Simulation summary

Co2FeSbO6 (R3) was studied in r2SCAN+U, where its formation energy equals -1.52 eV per atom.